Compound, Space group, Method, Remark, min. optical phonon freq. at Γ (imag. as negative) [cm-1]
MgTiFe4, "F-43m, cubic", DFT-PBEsol, doubtful, 197.8
CuFe4AlTe8, "P-42m, tetragonal", PET-OMat-S (machine-learned potential), not the ground state, 30.83
LaCrH6, "R-3m, rhombohedral", MACE-MPA-0 (machine-learned potential), not the ground state, 116.9
Mn2FeSn3, "Cmmm, orthorhombic", DFT (LDA), -, 103.4